## a free-standing (011) film of 8 cation layers cut from polar orthorhombic (Pca21) Hf0.5Zr0.5O2, polar axis c, Hf and Zr in alternate planes, with 1 × (3 O replaced by 2 N) on each face per 37 Å² cell
r²SCAN+rVV10 results
remark: not checked against measurements
⟨d<sub>M</sub>–O⟩ for μ_2-O at the negative polar surface: 2.04 angstrom
mean Bader charge q<sub>B</sub> of oxygen with 2 cation neighbours at the negatively polarised face: -1.33 e
⟨d<sub>M</sub>–O⟩ for μ_3-O at the negative polar surface: 2.12 angstrom
mean Bader charge q<sub>B</sub> of oxygen with 3 cation neighbours at the negatively polarised face: -1.32 e

## isolated slab with 6 metal-atom layers built from bulk ferroelectric Pca21 HfO<sub>2</sub> in the (111) orientation, polar direction [001], 1×2 periodicity, OH⁻/H⁺ adsorbed on the positive/negative surface, 2 of each ion per 90 Å² cell
r²SCAN+rVV10 results
remark: not checked against measurements
mean bond distance from O to its 2 nearest-neighbor cations at the surface the polarization points toward: 2.02 angstrom
mean Bader charge of 2-coordinate oxygen at the positively polarised face: -1.29 e
mean bond distance from O to its 3 nearest-neighbor cations at the surface the polarization points toward: 2.17 angstrom
mean Bader charge of 3-coordinate oxygen at the positively polarised face: -1.33 e
mean bond distance from O to its 4 nearest-neighbor cations at the surface the polarization points toward: 2.18 angstrom
mean Bader charge of 4-coordinate oxygen at the positively polarised face: -1.34 e